Calculations on an O atom (neighbours Ga at 1.89 Å (which has 5 O), Zn at 2.11 Å (5 O), In at 2.13 Å (6 O), In at 2.25 Å (6 O)) in InGaZnO₄ quenched into the amorphous state at 3 K ps⁻¹ (defect-free, quenched sample 8, 1 eV broadening, energy scale calibrated to ZnO's measured peak) with r2SCAN with a full core hole (remark: such values missed their lab check; a learned potential made the glass) yield an oxygen K-edge XAS onset (0.25 Mb cross-section threshold) of 532.39 eV, an O K-edge XAS centroid (528–548 eV) of 538.52 eV, an energy of the 1st of 2 peaks in the oxygen K-edge X-ray absorption spectrum of 534.0 eV and an absorption peak position E_peak at the O K edge (peak 2 of 2) of 537.8 eV.